DFT results

- zinc-blende AlAs (F-43m), Si on Al's site: DFT-r2SCAN (remark: this charge state isn't settled) distance from the Si atom to its nearest neighbour, As (charge 0) 2.44 Å, displacement of the Si atom from the lattice site (charge 0) 0.11 Å